HSE06-D3(BJ)//r2SCAN+rVV10 predicts that the reaction O-Si(SiCl3)Cl2* + N2H4 → O-Si(SiCl3)Cl(NHNH2)* + HCl (co-reactant's ligand exchange; following O-H* + Si2Cl6 → O-Si(SiCl3)Cl2* + HCl; the grafted Si is bonded to one O of the surface; SiCl3 = trichlorosilyl) on (101)-oriented alpha-cristobalite SiO2 with a silanol number of 4.9 OH/nm2 (all single silanols) (1.63 nm² cell) (remark: not checked against measurements) has an adsorption energy before reaction (negative if bound) of -1.02 eV, a reaction energy (from the separated reactants to the separated products) of 0.06 eV, a reaction energy (from the separated reactants to the separated products, at the best site found) of -0.03 eV, a reaction energy (from the separated reactants to the adsorbed products, before desorption) of -0.31 eV and a desorption energy of the gaseous product of 0.37 eV.
rev-vdW-DF2//r2SCAN+rVV10 predicts that the reaction Si3H8(g) → Si2H5* + SiH3* (dissociative adsorption) at two neighbouring top atoms (bare Si and bare Si) on H-terminated Si(111) except at the reaction site (1.15 nm² cell) (remark: not checked against measurements) has an adsorption energy before reaction (negative if bound) of -0.66 eV and a reaction energy (from the separated reactants to the product) of -2.89 eV.
rev-vdW-DF2//r2SCAN+rVV10 gives the etch step (*N)SiF3 + CF4(g) → *N(CF3) + SiF4(g) (CF4 breaking the last Si-N back bond; once the site has reacted with 2 HF) on a-Si3N4 (4.3 F nm⁻², 4.3 NH nm⁻²) (at the Si that starts bonded to F at 1.57, F at 1.58, F at 1.58 and N at 1.67 Å, whose 1.67 Å bond breaks, 1.16 nm² cell) (remark: not checked against measurements; one patch of a glass that a learned potential made; one site of one small amorphous model; the surface is metastable, as it has a lower form) an adsorption energy before reaction (negative if bound) of -0.31 eV.
r2SCAN+rVV10 predicts that the reaction NH3(g) → NH2* + H* (dissociative adsorption; NH2 goes to the In atom and H to the P atom) at two bonded surface atoms (bare In and bare P) on clean (110) surface of InP (1.47 nm² cell) (remark: not checked against measurements) has an adsorption energy before reaction (negative if bound) of -1.26 eV, a reaction energy (from the separated reactants to the product) of 0.52 eV and a reaction energy (from the separated reactants to the product, at the best site found) of -0.16 eV.
HSE06-D3(BJ)//r2SCAN+rVV10 predicts that the reaction O-ZnMe* + H2O → O-Zn(OH)* + CH4 (co-reactant's ligand exchange; following O-H* + ZnMe2 → O-ZnMe* + CH4; the grafted Zn is bonded to two O of the surface) on amorphous InGaZnO4 with 6.9 OH per nm² (1.16 nm² cell) (remark: not checked against measurements; one patch of a glass that a learned potential made) has an adsorption energy before reaction (negative if bound) of -0.89 eV, a reaction energy (from the separated reactants to the separated products) of -0.08 eV, a reaction energy (from the separated reactants to the separated products, at the best site found) of -0.89 eV, a reaction energy (from the separated reactants to the adsorbed products, before desorption) of -0.36 eV and a desorption energy of the gaseous product of 0.28 eV.
r2SCAN+rVV10 predicts that the reaction O-GaMe2* + H2O → O-GaMe(OH)* + CH4 (co-reactant's ligand exchange; following O-H* + GaMe3 → O-GaMe2* + CH4; the grafted Ga is bonded to one O and one OH of the surface) on hydroxylated Al2O3(0001) of the α phase, with 15.3 bridging OH groups per nm² (1.37 nm² cell) (remark: not checked against measurements; includes a rearrangement of the surface) has an adsorption energy before reaction (negative if bound) of -0.78 eV.
r2SCAN+rVV10 predicts that the ligand transfer F* + HCOOH → HCOO* + HF, which hands HCOO to a top In atom (originally bonded to 3 O and 3 F) on fluorinated bixbyite In2O3(111), with 3.4 F per nm² (1.78 nm² cell) (remark: not checked against measurements; the reagent may bind far more strongly at the surface's O) has an adsorption energy before reaction (negative if bound) of -1.04 eV.
HSE06-D3(BJ)//r2SCAN+rVV10 predicts that the reaction GaCl3(g) → GaCl2* + Cl* (dissociative adsorption; GaCl2 goes to the In atom and Cl to the N atom) at two bonded surface atoms (bare In and bare N) on bare InN(11-20) surface (1.40 nm² cell) (remark: not checked against measurements) has an adsorption energy before reaction (negative if bound) of -3.80 eV.